First-principles data

Crystal & Case & Theory & Remark & Substitution energy [eV] \\
\hline
scheelite-type strontium molybdate(VI) & As replacing Mo (As$_\text{Mo}$), 1 out of 4 & HSE06 hybrid DFT & doubtful: it includes the strain energy of another functional's geometry & 5.42 \\